Calculated properties

Formula, Case, Theory, Remark, O K-edge onset energy (σ = 0.25 Mb) [eV], O K-edge XAS centroid (528–548 eV) [eV], O K-edge XAS peak position (1st of 2 peaks) [eV], O K-edge XAS peak position (peak 2 of 2) [eV]
"InGaZnO4 (amorphous, low density, 5.24 g/cm³)", "O atom (of a hydroxyl; neighbours Zn at 2.03 Å (which has 4 O), Zn at 2.11 Å (4 O), Zn at 2.12 Å (4 O); H at 0.971 Å; 0.97 Å from the defect) at interstitial H (charge +1; as a hydroxyl; nearest metals Zn at 2.5 Å, Zn at 2.6 Å, Zn at 2.6 Å, In at 2.7 Å and In at 3.2 Å), smeared by 1 eV, energy axis anchored to the peak position measured for ZnO", LAK with a full core hole on r2SCAN geometries, such values missed their lab check; a learned potential made the glass; includes a lasting rearrangement of the glass, 533.26, 538.97, 535.9, 537.8